When CH3CCHC* dissociation to CH2CCHC* + H* on the CoSi(100) surface exposing both Co and Si is calculated with rev-vdW-DF2, the C-H distance in the transition state (breaking bond) is 1.82 Å, the magnitude of the transition state's imaginary frequency (rigid slab) is 444 cm-1, the net Bader charge on the adsorbate in the transition state is -1.83 e and the zero-point correction to the forward barrier is -0.15 eV.
We ran TASK on r²SCAN geometries on InP (space group F-43m) doped with 7.3×10²⁰ cm⁻³ C occupying 3.7% of the In sublattice (periodic array of neutral dopants, at the undoped r2SCAN+rVV10 lattice, site symmetry 3m, no spin-orbit coupling) (remark: not checked against measurements; another form is close in energy, and other methods may prefer it) and found that its shift on doping of the lowest level into which the valence band edge splits (majority spin) is -0.200 eV, its spectral weight of the lowest level into which the valence band edge splits (majority spin) is 9 %, its shift on doping of the second-lowest level into which the valence band edge splits (majority spin) is -0.019 eV, its spectral weight of the second-lowest level into which the valence band edge splits (majority spin) is 60 %, its shift on doping of the third-lowest level into which the valence band edge splits (majority spin) is 0.512 eV and its spectral weight of the third-lowest level into which the valence band edge splits (majority spin) is 18 %.
We ran r²SCAN ΔSCF on r²SCAN+rVV10 geometries on an F atom (bonded to W; one of 4 alike) of intact adsorbed WF6 on bare α-Al2O3(0001) (coverage 0.73 per nm²) (remark: not checked against measurements; partly dissociated, with a bond stretched by over 18%; at best metastable, as a reacted form is lower; a bond of the surface opens) and found that its initial-state part of the F 1s shift (relative to F bonded to W in gaseous WF6) is -1.57 eV.
We ran HSE06 on r²SCAN geometries on an O atom (bonded to 2 Ga and 1 Zn; to 1 In, 2 Ga and 2 Zn without the defect; 2.36 Å from the defect) at an O vacancy holding one H (charge +1; as H on metal; the missing O was bonded to 1 In and 3 Ga; nearest metals Ga at 2.0 Å, Ga at 2.3 Å, Ga at 2.4 Å, In at 2.5 Å and Ga at 3.7 Å) in amorphous InGaZnO4 (remark: such values missed their lab check; a learned potential made the glass) and found that its quadrupole coupling C_Q of ¹⁷O is 4.58 MHz.
When a single N-for-O substitution in an amorphous oxide with cation composition In:Ga:Zn = 4:2:3 (in place of an O atom that was bonded to two Ga (1.89, 1.92 Å) and two In (2.29, 2.30 Å)) is calculated with DD-PBE0 (remark: a learned potential made the glass; not checked against measurements, and a related check on crystals missed; a single hole may be bound too weakly; one site in one model), the effective correlation energy U is -0.37 eV.
We ran DD-r²SCAN on the point defect Ga_Ge in rutile germanium(IV) oxide (lowest-energy structure taken separately for each charge) (remark: not checked against measurements) and found that its relaxation volume (charge 0) is 4.1 Å³.
When As on Si's site next to interstitial C in 4H-SiC (P63mc) (4H polytype, charge -1, on the Si site with 4 C at 1.89 to 1.90 Å, atom: Si with 5 C at 1.86 to 1.96 Å, 2.0 Å from the defect) is calculated with HSE06 ΔSCF on r²SCAN geometries (remark: such values missed their lab check; the frozen core may make Si's shifts 10 to 20% too large), the core-level Si 2p binding-energy shift (relative to the same site in the perfect crystal) is -0.71 eV and the core-level Si 2p binding-energy shift (relative to the mean over Si's sites in the perfect crystal) is -0.69 eV.
We ran r²SCAN ΔSCF on r²SCAN+rVV10 geometries on a Cl atom (in Cl3Zr; bonded to Zr) of the adsorbed product of the step O-H* + ZrCl4 → O-ZrCl3* + HCl on hydroxylated w-ZnO(0001) with a bridging OH coverage of 5.6 nm⁻² (areal coverage of 0.92 per square nanometer) (remark: its lab check passed, but had no case like this; the slab has an unscreened polarization field; the slab's own field lowers the top's lines by roughly 0.2 eV against the substrate's; the product may have lower forms) and found that its core-level Cl 2p3/2 binding energy (from the vacuum level of the adsorbate-free surface, calibrated to one measured line) is 201.82 eV.
We ran rev-vdW-DF2//r²SCAN+rVV10 on the reaction O-H* + Ru(EtCp)2 → O-Ru(EtCp)* + EtCpH (Ru(EtCp)2 = bis(ethylcyclopentadienyl)ruthenium) at a full inhibitor layer of butylphosphonic acid (bound by BuPO3H2 + OH* → PC4H10O3* + H2O; 4.5 per nm²) on hydroxylated ZrO2(-111) in the monoclinic phase, with 4.5 bridging OH/nm² (cell footprint 1.33 nm²) (remark: not checked against measurements; from a constrained structure, not a true saddle; the reference layer relaxed to a lower form) and found that its transition-state energy (relative to the separated reactants) is 9.32 eV, its activation barrier (from the adsorbed state) is 10.03 eV and its shift of the transition-state energy by the inhibitor (inhibited less uninhibited surface, each at its best site) is 8.44 eV.
When an O atom (bonded to 3 Al at 1.78 to 1.94 Å; 6.0 Å into the amorphous Al2O3 from the interface) in a stack of Al2O3 on In-terminated InP(001) is calculated with r²SCAN ΔSCF on HSE06 geometries (remark: atoms' shifts narrowly missed their lab check; one small model of the interface), the core-level O 1s binding-energy shift (relative to the mean line inside the amorphous Al2O3) is 0.61 eV.
When substitutional lanthanum at the Zr site in the 180° polarization domain wall lying on (100) in Pca2_1 ZrO2 (tetragonal order retained and polar layers in registry across the DW, defect charge -1, site (0, 0, 0) of the nonpolar reference cell, 1 defect/51 Å² of DW, DW propagation by intra-tetrahedral O displacement) is calculated with PBEsol on r²SCAN+rVV10 geometries (remark: not checked against measurements; depends on the cell's width), the barrier for the same area of wall without the defect is 0.198 eV.
We ran ωB97M-V//r²SCAN+rVV10 on the reaction Hf* + 4 F* + 4 HCl(g) → HfCl4(g) + 4 HF(g) at the added Hf atom (originally bonded to 6 F) on HfF4(100) with one added HfF4 unit (1.52 nm² cell) (remark: r2SCAN+rVV10 missed its lab check on which materials etch) and found that its overall reaction energy per atom removed is 2.92 eV.
When a single F dopant replacing a host atom 2.2 Å under the Rh(111) surface is calculated with RPBE on rescaled rev-vdW-DF2 geometries (remark: the same calculation in rev-vdW-DF2 missed its lab check on pure metals), the substitution energy (F taken from gaseous HF minus ½ H2, Rh returned to solid Rh) is 3.82 eV and the segregation energy (from the like site 4.3 Å deep, negative if this site is favored) is -0.21 eV.
When HfCl4 adsorbed on a full inhibitor layer of (dimethylamino)trimethylsilane (bound by SiMe3(NMe2) → SiC5H14N* + ½ H2; 2.0 per nm²) on bare W(110) (1.48 nm² cell) is calculated with r²SCAN+rVV10 (remark: it binds more strongly between the inhibitors), the shortest distance from the molecule's Hf to an inhibitor's H is 3.19 Å, the height of the precursor's Hf above the undisturbed layer's top heavy atom is 1.9 Å and the net Bader charge of the adsorbed molecule is -0.05 e.
When SiN(C(CH3)(NCH3))(CH3)* + I* formation from SiIN(C(CH3)(NCH3))(CH3)* on (100)-oriented, nickel-terminated δ-Ni2Si (axes chosen so that b < a < c) is calculated with rev-vdW-DF2 (remark: not checked against measurements; an adsorbate has partly split; the surface itself rearranges), the reaction energy (each species adsorbed separately) is -0.56 eV.
We ran PBEsol (partly with r²SCAN force constants) + T-matrix and Boltzmann transport on the point defect Sn_P in cubic gallium monophosphide (defects of charge -1 at 1 × 10²⁰ cm⁻³, no scattering by free electrons or holes) (remark: the same calculation in r2SCAN missed its lab check on dopants that give free carriers; the defect's scattering is probably a little low) and found that its lattice thermal conductivity at 300 K (with only the defect's force-constant change) is 59.9 W/(m K).